{"compound": "LuO", "space_group": "P63/mmc", "system": "on the lattice of ScO", "method": "DFT (r2SCAN)", "intrinsic resistivity at 300 K [μΩ-cm]": 18}
{"compound": "Sc2S", "space_group": "P4/nmm", "method": "DFT (r2SCAN)", "intrinsic resistivity at 300 K [μΩ-cm]": 65}
{"compound": "intermetallic Pt2PdSn", "space_group": "Pmmm", "system": "at the lattice parameters of Pt2PdAl", "method": "DFT (r2SCAN)", "intrinsic resistivity at 300 K [μΩ-cm]": 20}
{"compound": "intermetallic Y2AgSn", "space_group": "Amm2", "method": "DFT-PBEsol", "intrinsic resistivity at 300 K [μΩ-cm]": 53}
{"compound": "intermetallic Mo5Sn", "space_group": "Cmmm", "method": "DFT-PBEsol", "intrinsic resistivity at 300 K [μΩ-cm]": 35}
{"compound": "intermetallic Ta3Al5", "space_group": "Cmmm", "method": "DFT (r2SCAN)", "intrinsic resistivity at 300 K [μΩ-cm]": 21}
{"compound": "intermetallic Ta2Mo", "space_group": "Fmmm", "method": "DFT (r2SCAN)", "intrinsic resistivity at 300 K [μΩ-cm]": 10}
{"compound": "ScPdAg", "space_group": "Cmcm", "system": "on the lattice of ScPdZn", "method": "DFT-PBEsol", "intrinsic resistivity at 300 K [μΩ-cm]": 18}
{"compound": "intermetallic HfAgGa2", "space_group": "P4/mmm", "system": "at the lattice parameters of NbAgGa2", "method": "DFT-PBEsol", "intrinsic resistivity at 300 K [μΩ-cm]": 12}
{"compound": "intermetallic Ca2AuZn3", "space_group": "R-3m", "method": "DFT (r2SCAN)", "intrinsic resistivity at 300 K [μΩ-cm]": 15}
{"compound": "YTiNi4Ga2", "space_group": "P-6m2", "method": "DFT-PBEsol", "intrinsic resistivity at 300 K [μΩ-cm]": 32}
{"compound": "CoAl4", "space_group": "I4/mmm", "system": "+2.25% shear strain between [110] and [001]", "method": "DFT (r2SCAN)", "intrinsic resistivity at 300 K [μΩ-cm]": 8}
{"compound": "L11 PtCu", "space_group": "R-3m", "method": "DFT-PBEsol", "intrinsic resistivity at 300 K [μΩ-cm]": 3}
{"compound": "intermetallic Ti4W3Al", "space_group": "Pmmm", "method": "DFT (r2SCAN)", "intrinsic resistivity at 300 K [μΩ-cm]": 43}
{"compound": "HfMo2TiN2", "space_group": "Pm", "system": "on the lattice of HfZr2TiN2", "method": "DFT-PBEsol", "intrinsic resistivity at 300 K [μΩ-cm]": 88}
{"compound": "intermetallic CuAl5", "space_group": "C2/m", "method": "DFT (r2SCAN)", "intrinsic resistivity at 300 K [μΩ-cm]": 5}
{"compound": "intermetallic W2IrAg", "space_group": "Pmmm", "method": "DFT-PBEsol", "intrinsic resistivity at 300 K [μΩ-cm]": 17}
{"compound": "intermetallic AuAg", "space_group": "Pmma", "method": "DFT (r2SCAN)", "intrinsic resistivity at 300 K [μΩ-cm]": 3}
{"compound": "lanthanum scandium selenide LaScSe2", "space_group": "R3m", "system": "at the lattice parameters of YScSe2", "method": "DFT-PBEsol", "intrinsic resistivity at 300 K [μΩ-cm]": 25}
{"compound": "intermetallic CuInSn", "space_group": "P4/nmm", "method": "DFT (r2SCAN)", "intrinsic resistivity at 300 K [μΩ-cm]": 10}
{"compound": "rock salt HfN", "space_group": "Fm-3m", "system": "ε_biax = +1% in the (111) plane", "method": "DFT-PBEsol", "intrinsic resistivity at 300 K [μΩ-cm]": 12, "experiment": "unstrained HfN (fcc, Fm-3m): resistivity 33 μΩ cm"}
{"compound": "Pd2InAl", "space_group": "Fm-3m", "method": "DFT-PBEsol", "intrinsic resistivity at 300 K [μΩ-cm]": 11}
{"compound": "intermetallic PtPdAgMg", "space_group": "Pmmm", "method": "DFT (r2SCAN)", "intrinsic resistivity at 300 K [μΩ-cm]": 4}
{"compound": "BaCaRh2Ge2", "space_group": "P4mm", "method": "DFT (r2SCAN)", "intrinsic resistivity at 300 K [μΩ-cm]": 44}